Calculations on a C atom (in a molecule with no bond to the surface; bonded to 4 C) of intact adsorbed tBuCOOH on SiO2(101) (α-cristobalite, single SiOH: 4.9 nm⁻²) (at a coverage of 0.61/nm²) with PBEsol ΔSCF on r2SCAN+rVV10 geometries (remark: its lab check passed, but had no case like this) yield a core-level C 1s binding energy (from the vacuum level of the adsorbate-free surface, calibrated to one measured line) of 291.30 eV.